Computed values

RhNb (001) (Pmma) (slab thickness = 9.6 Å) was studied in DFT (r2SCAN) (remark: doubtful), where its density of states within about 0.2 eV of the Fermi level equals 0.910 states/eV per atom.
YPo (001) (Fm-3m) (slab thickness = 6.2 Å) was studied in HISS, where its density of states within about 0.2 eV of the Fermi level equals 0.570 states/eV per atom.
Within hybrid DFT (HSE06), IrMg2Ca (001) (Cmcm) (slab thickness = 12.0 Å) is found to have a density of states within about 0.2 eV of the Fermi level of 0.300 states/eV per atom.
Within HSE03, NiRh2 (001) (Pmmn) (slab thickness = 15.5 Å) is found to have a density of states within about 0.2 eV of the Fermi level of 0.577 states/eV per atom, a spin polarisation near the Fermi level of -22.46 % and a largest spin moment on one atom of 1.311 μB.
Within DFT (LDA), Zr5C4N (010) (Immm) (slab thickness = 9.3 Å) is found to have a density of states within about 0.2 eV of the Fermi level of 0.241 states/eV per atom.
Al4CoRu3 (100) (I4/mmm) (slab thickness = 4.2 Å) was studied in vdW-DF-cx, where its density of states within about 0.2 eV of the Fermi level equals 1.230 states/eV per atom, its spin polarisation near the Fermi level equals -30.52 % and its largest spin moment on one atom equals 1.209 μB.
The (10-11) surface of La2Pd6In (P-3m1) (15.5 Å film) was studied in SG4, where its density of states within about 0.2 eV of the Fermi level equals 0.316 states/eV per atom.
FeNb2 (I4/mcm) was studied in DFT (LDA), where its density of states within about 0.2 eV of the Fermi level equals 1.087 states/eV per atom.
The (100) surface of LaNiRhSn2 (P4/nmm) (4.4 Å film) was studied in DFT-PBEsol (remark: doubtful), where its density of states within about 0.2 eV of the Fermi level equals 0.699 states/eV per atom.
AlAu4 (010) (Cmmm) (slab thickness = 9.7 Å) was studied in DFT-PBEsol, where its density of states within about 0.2 eV of the Fermi level equals 0.337 states/eV per atom.
CuMgCa (100) (P4/nmm) (slab thickness = 16.9 Å) was studied in r2SCAN+D3(BJ), where its density of states within about 0.2 eV of the Fermi level equals 0.650 states/eV per atom.
Within hybrid DFT (HSE06), TaCrC2 (110) (P4/mmm) (slab thickness = 8.6 Å) is found to have a density of states within about 0.2 eV of the Fermi level of 0.190 states/eV per atom, a spin polarisation near the Fermi level of 44.29 % and a largest spin moment on one atom of 2.522 μB.
Within hybrid DFT (HSE06), AlV3 (110) (P4/mmm) (slab thickness = 10.8 Å) is found to have a density of states within about 0.2 eV of the Fermi level of 0.561 states/eV per atom.
vanadium metal (111) (Fd-3m) (slab thickness = 9.9 Å) was studied in DFT-PBEsol, where its density of states within about 0.2 eV of the Fermi level equals 1.000 states/eV per atom.
Within DFT-PBEsol, a (101) film of Zn2Cu4Ca (thickness: approx. 8 Å, indexing: ordered cell, substitution: Ag for outermost Cu) is found to have a density of states within about 0.2 eV of the Fermi level of 0.445 states/eV per atom.
Within DFT-PBEsol, CuSc2Se (Cmcm) is found to have a density of states within about 0.2 eV of the Fermi level of 0.641 states/eV per atom, a shear modulus (Hill average) of 41.84 GPa, a Young's modulus (Hill average) of 108.9 GPa, a Poisson's ratio (Hill average) of 0.302, a longitudinal speed of sound in a polycrystal of 5.315 km/s and a transverse speed of sound in a polycrystal of 2.833 km/s.
BiSn5Mg6 (001) (Immm) (slab thickness = 7.2 Å) was studied in DFT-PBEsol (remark: doubtful), where its density of states within about 0.2 eV of the Fermi level equals 0.486 states/eV per atom.
Within DFT (r2SCAN), the (110) surface of Nb2Ni2GeSi (Pmc21) (9.8 Å film) is found to have a density of states within about 0.2 eV of the Fermi level of 0.707 states/eV per atom.
Within DFT (LDA), the (001) surface of SrAu3Sn2 (C2/m) (13.2 Å film) is found to have a density of states within about 0.2 eV of the Fermi level of 0.319 states/eV per atom.
Y3AsS2 (100) (Immm) (slab thickness = 3.9 Å) was studied in mBEEF, where its density of states within about 0.2 eV of the Fermi level equals 0.852 states/eV per atom.
Within hybrid DFT (HSE06), trinickel silicide (I4/mmm) is found to have a density of states within about 0.2 eV of the Fermi level of 0.521 states/eV per atom.
Within HSE12s, the (110) surface of Sc4Ni2GaGe4 (C2/m) (3.8 Å film) is found to have a density of states within about 0.2 eV of the Fermi level of 0.561 states/eV per atom.
AlFe2Si (110) (P4/mmm) (slab thickness = 7.9 Å) was studied in DFT (LDA), where its density of states within about 0.2 eV of the Fermi level equals 0.955 states/eV per atom, its spin polarisation near the Fermi level equals -39.98 % and its largest spin moment on one atom equals 1.385 μB.
A (10-11) film of Ni6Nb2Ta5 (thickness: approx. 8 Å, indexing: ordered cell, substitution: Mo for outermost Nb) was studied in HISS, where its density of states within about 0.2 eV of the Fermi level equals 0.655 states/eV per atom.
Within hybrid DFT (HSE06), the (100) surface of Nb4Pt (Fmmm) (6.9 Å film) is found to have a density of states within about 0.2 eV of the Fermi level of 0.972 states/eV per atom.
Within DFT-PBEsol, Mn4WNb5 (110) (P4/mmm) (slab thickness = 8.7 Å) is found to have a density of states within about 0.2 eV of the Fermi level of 0.939 states/eV per atom, a spin polarisation near the Fermi level of -10.34 % and a largest spin moment on one atom of 1.257 μB.
PtCuGa4 (P4/mmm) was studied in DFT-PBEsol, where its density of states within about 0.2 eV of the Fermi level equals 0.323 states/eV per atom.
PdTa3 (100) (Cmmm) (slab thickness = 3.4 Å) was studied in mBEEF, where its density of states within about 0.2 eV of the Fermi level equals 1.083 states/eV per atom.
The (11-20) surface of CsReCl6 (R-3) (14.0 Å film) was studied in DFT (LDA), where its density of states within about 0.2 eV of the Fermi level equals 0.692 states/eV per atom, its spin polarisation near the Fermi level equals 99.43 % and its largest spin moment on one atom equals 1.360 μB.
Within hybrid DFT (HSE06), Sn3FeLa (100) (I4mm) (slab thickness = 7.0 Å) is found to have a density of states within about 0.2 eV of the Fermi level of 0.317 states/eV per atom, a spin polarisation near the Fermi level of -30.72 % and a largest spin moment on one atom of 2.953 μB.
Within r2SCAN+rVV10, Co2YBGe (100) (I4mm) (slab thickness = 7.4 Å) is found to have a density of states within about 0.2 eV of the Fermi level of 0.451 states/eV per atom.
Al6CoRh2Ru3 (001) (Immm) (slab thickness = 6.3 Å) was studied in N12, where its density of states within about 0.2 eV of the Fermi level equals 0.641 states/eV per atom.